Al₂HgSeTe₃ (No. 1), Sb at the Se position, 1 in 5; GGA-PBEsol (remark: doubtful); net magnetic moment of the simulation cell (spin only): 0.062 Bohr magnetons; largest local spin magnetic moment μ_spin: 0.015 Bohr magnetons
zinc-blende ZnS (No. 216), As at the Zn position, 1 in 27; B1WC; net magnetic moment of the simulation cell (spin only): 1 Bohr magnetons; largest local spin magnetic moment μ_spin: 0.271 Bohr magnetons
Cu₂Ba₂SSe₂ (No. 12), Ni at the Cu position, 1 in 8; r2SCAN+rVV10; net magnetic moment of the simulation cell (spin only): 1 Bohr magnetons; largest local spin magnetic moment μ_spin: 0.884 Bohr magnetons
AgLaBaS₃ (No. 63), Sb at the S position (5-fold site), 1 in 18; optB88-vdW; net magnetic moment of the simulation cell (spin only): 1 Bohr magnetons; largest local spin magnetic moment μ_spin: 0.476 Bohr magnetons
In₂ScNaCl₆ (No. 146), Hg at the In position (site 2 of 2), 1 in 8; LDA; net magnetic moment of the simulation cell (spin only): 1 Bohr magnetons; largest local spin magnetic moment μ_spin: 0.597 Bohr magnetons
HfAuAl (F-43m), neutral Hf-on-Al antisite, 48-atom cell; TASK; net magnetic moment of the simulation cell (spin only): 1 Bohr magnetons; largest local spin magnetic moment μ_spin: 0.455 Bohr magnetons
Bi₂Se₂ClI (No. 156), Ge at the Bi position (6-fold site), 1 in 8; r2SCAN+D3(BJ)-ATM; net magnetic moment of the simulation cell (spin only): 1 Bohr magnetons; largest local spin magnetic moment μ_spin: 0.233 Bohr magnetons
Zn₅CdO₆ (No. 12), neutral vacancy on the Zn sublattice (site 3 of 3), 24-atom cell; GGA-PBEsol (remark: doubtful: the moment doesn't fit the electron count, so bands are partly filled on this k-mesh); net magnetic moment of the simulation cell (spin only): 1.539 Bohr magnetons; largest local spin magnetic moment μ_spin: 0.125 Bohr magnetons
hexagonal zinc telluride (No. 186), Hf at the Zn position, 1 in 18; r2SCAN+D3(BJ); net magnetic moment of the simulation cell (spin only): 2 Bohr magnetons; largest local spin magnetic moment μ_spin: 1.007 Bohr magnetons
CrZr₂HfN₄ (No. 119), neutral vacancy on the Hf sublattice, 32-atom cell; r²SCAN (remark: doubtful); net magnetic moment of the simulation cell (spin only): 12.13 Bohr magnetons
potassium silver carbonate (No. 54), neutral vacancy on the C sublattice, 24-atom cell; r²SCAN; net magnetic moment of the simulation cell (spin only): 2 Bohr magnetons
V₂TiHfSe₈, neutral vacancy on the Se sublattice (next to 2 Hf and 1 V) in a sheet, 36-atom cell; HSE (remark: doubtful); net magnetic moment of the simulation cell (spin only): 8.001 Bohr magnetons
A15 RhCr₃, Lu at the Rh position, 12.5% Lu; EV93 (remark: doubtful); net magnetic moment of the simulation cell (spin only): 6.492 Bohr magnetons
shandite-type Sn₂Co₃Se₂, neutral Co antisite on the Se site, 28-atom cell; HISS (remark: doubtful); net magnetic moment of the simulation cell (spin only): 18.99 Bohr magnetons
TiZrS₄ (No. 12), Br at the S position (next to 2 Ti and 1 Zr), 1 in 24; DD-PBE0 (remark: doubtful); net magnetic moment of the simulation cell (spin only): 0.000 Bohr magnetons; largest local spin magnetic moment μ_spin: 0.076 Bohr magnetons
AlNbO4 (F-43m), neutral Nb vacancy, 24-atom cell; HLE16; net magnetic moment of the simulation cell (spin only): 5 Bohr magnetons; largest local spin magnetic moment μ_spin: 1.064 Bohr magnetons